Simulation summary

According to r²SCAN, Lu$_{4}$MgAl$_{6}$O$_{16}$ (C2/m, monoclinic) has a density of 5.83 g/cm³, an energy above competing phases of 80 meV/atom and a cohesive energy of 6.63 eV/atom.
According to r²SCAN, RbZr3Ir3Pt2AlAs3 (R3m) has a density of 10.01 g/cm³, an energy above competing phases of 123 meV/atom, a cohesive energy of 5.71 eV/atom and a states at Fermi level of 0.29 per eV per atom.
According to r²SCAN, Sr$_{3}$IrO$_{6}$ (R$\bar{3}$c, rhombohedral) has a density of 5.97 g/cm³, an energy above competing phases of 14 meV/atom and a cohesive energy of 5.25 eV/atom.
According to r²SCAN+rVV10, RbYMnTe$_{3}$ (Cmcm, orthorhombic) has a density of 4.94 g/cm³, an energy above competing phases of -15 meV/atom and a cohesive energy of 4.00 eV/atom.
At the r²SCAN level, Li$_{2}$In (P$\bar{3}$m1, trigonal) shows a density of 3.79 g/cm³, an energy above competing phases of 25 meV/atom, a cohesive energy of 2.18 eV/atom and a states at Fermi level of 0.20 per eV per atom.
According to r²SCAN, Cr$_{4}$ZrN$_{5}$ (R$\bar{3}$m, rhombohedral) has a density of 6.43 g/cm³, an energy above competing phases of 65 meV/atom, a cohesive energy of 5.37 eV/atom and a states at Fermi level of 0.13 per eV per atom.
At the r²SCANh level, FeCr$_{7}$N$_{16}$ (P$\bar{6}$m2, hexagonal) shows a density of 5.72 g/cm³.
According to r²SCAN, Ba2Cd3O5 (C2/m) has a density of 7.01 g/cm³, an energy above competing phases of 10 meV/atom and a cohesive energy of 4.03 eV/atom.
At the GGA-PBEsol level, Ni$_{10}$In$_{6}$PbGe$_{10}$ (Amm2, orthorhombic) shows a density of 8.01 g/cm³ and a states at Fermi level of 0.34 per eV per atom.
At the r²SCAN+rVV10 level, Ga$_{8}$O$_{11}$F$_{2}$ (C2/m, monoclinic) shows a density of 5.26 g/cm³, an energy above competing phases of 50 meV/atom and a cohesive energy of 4.89 eV/atom.
According to r²SCAN, Hf$_{15}$Re$_{9}$Ir$_{8}$ (F$\bar{4}$3m, cubic) has a density of 17.87 g/cm³, an energy above competing phases of 69 meV/atom, a cohesive energy of 7.60 eV/atom and a states at Fermi level of 0.33 per eV per atom.
According to r²SCAN+U+rVV10, HfV$_{3}$OF$_{17}$ (Pc, monoclinic) has a density of 4.05 g/cm³ and an energy above competing phases of 50 meV/atom.
At the r²SCAN+U level, Rh2O3(II)-type Fe$_{2}$O$_{3}$ shows a density of 5.38 g/cm³ and an energy above competing phases of 58 meV/atom. Experimentally, Fe2O3 (hematite, R-3c) has a density of 5.25 g/cm³.
According to r²SCAN, Ti$_{2}$VN$_{3}$ (C2/m, monoclinic) has a density of 5.59 g/cm³, an energy above competing phases of 20 meV/atom, a cohesive energy of 6.46 eV/atom and a states at Fermi level of 0.31 per eV per atom.
According to r²SCAN, Zr$_{6}$Cu$_{17}$Al$_{7}$ (Fm$\bar{3}$m, cubic) has a density of 7.01 g/cm³, an energy above competing phases of 24 meV/atom, a cohesive energy of 4.54 eV/atom and a states at Fermi level of 0.59 per eV per atom.
At the r²SCAN level, Rb$_{8}$Zn$_{4}$Ge$_{4}$O$_{15}$(O$_{2}$) (P2$_{1}$, monoclinic) shows a density of 4.63 g/cm³, an energy above competing phases of 27 meV/atom and a cohesive energy of 4.06 eV/atom.
At the r²SCAN level, Co$_{3}$Si (Pmmm, orthorhombic) shows a density of 7.99 g/cm³, an energy above competing phases of 11 meV/atom, a cohesive energy of 4.94 eV/atom and a states at Fermi level of 0.61 per eV per atom.
According to r²SCAN, KSr$_{3}$Ir$_{2}$Ta$_{2}$O$_{12}$ (Pn$\bar{3}$, cubic) has a density of 8.20 g/cm³, an energy above competing phases of 11 meV/atom, a cohesive energy of 6.06 eV/atom and a states at Fermi level of 0.27 per eV per atom.
At the r²SCAN+rVV10 level, CaAuAlF$_{10}$ (P3, trigonal) shows a density of 3.45 g/cm³, an energy above competing phases of 117 meV/atom and a cohesive energy of 4.00 eV/atom.
According to r²SCAN, MgGeO$_{3}$ (C2/m, monoclinic) has a density of 4.44 g/cm³, an energy above competing phases of 8 meV/atom and a cohesive energy of 5.17 eV/atom. Experiment gives MgGeO3 (ilmenite, R-3) a density of 4.97 g/cm³.
According to r²SCAN+rVV10, KGaSiSe$_{4}$ (I222, orthorhombic) has a density of 3.77 g/cm³, an energy above competing phases of -31 meV/atom and a cohesive energy of 3.69 eV/atom.
At the r²SCAN level, Sr5O4Te (Cmmm) shows a density of 4.66 g/cm³ and a cohesive energy of 4.99 eV/atom.
At the r²SCAN level, CdSnS$_{2}$ (Pnma, orthorhombic) shows a density of 4.80 g/cm³, an energy above competing phases of 35 meV/atom and a cohesive energy of 3.17 eV/atom.
According to r²SCAN, InAlF6 (R-3) has a density of 4.25 g/cm³, an energy above competing phases of 0 meV/atom and a cohesive energy of 4.75 eV/atom.
At the r²SCAN level, IrB (P6$_{3}$/mmc, hexagonal) shows a density of 16.18 g/cm³, an energy above competing phases of 35 meV/atom, a cohesive energy of 6.85 eV/atom and a states at Fermi level of 0.14 per eV per atom.
According to r²SCAN, ZnIn2GeN4 (P-4) has a density of 6.58 g/cm³, an energy above competing phases of 48 meV/atom and a cohesive energy of 3.83 eV/atom.
At the GGA-PBEsol level, BaLa$_{4}$Al$_{3}$Si$_{7}$ (P$\bar{6}$m2, hexagonal) shows a density of 4.78 g/cm³, an energy above competing phases of 32 meV/atom and a states at Fermi level of 0.51 per eV per atom.
At the r²SCAN level, rhombohedral KTi4N5 (R-3m, No. 166) shows a density of 4.62 g/cm³, a cohesive energy of 5.97 eV/atom and a states at Fermi level of 0.22 per eV per atom.
At the r²SCAN level, Cd$_{4}$Se$_{3}$S (Pmn2$_{1}$, orthorhombic) shows a density of 5.34 g/cm³, an energy above competing phases of 2 meV/atom and a cohesive energy of 2.63 eV/atom.
According to r²SCAN+U, Mn$_{2}$CrTaO$_{6}$ (R32, rhombohedral) has a density of 6.53 g/cm³.
At the r²SCAN level, YSc$_{22}$MoSe$_{24}$S$_{24}$ (P1, triclinic) shows a density of 4.10 g/cm³, an energy above competing phases of 91 meV/atom and a cohesive energy of 4.84 eV/atom.
According to r²SCAN+rVV10, Ag$_{4}$AlTe$_{2}$I$_{3}$ (I$\bar{4}$m2, tetragonal) has a density of 5.56 g/cm³, an energy above competing phases of 62 meV/atom and a cohesive energy of 2.87 eV/atom.